Compound & Symmetry & Functional & Bulk modulus [GPa] \\
\hline
Nb2SiC & P63/mmc & r2SCAN meta-GGA & 217 \\